First-principles data

Q: What does r²SCAN+SOC give for a neutral copper antisite on the tellurium site (CuTe) (6-fold site) in CaLaCuTe3 [Cmcm, No. 63] (36-atom supercell, referenced to the pure elements) (remark: doubtful: it includes the strain energy of another functional's geometry)?
A: The defect formation enthalpy ΔH_f is 4.1 eV.

Q: What does PET-OMAD-S (machine-learned potential) give for HfTi2Ge2 [P4/mbm, No. 127]?
A: The minimum optical phonon frequency ω_min at the Γ point (imaginary modes negative) is 80.18 cm⁻¹.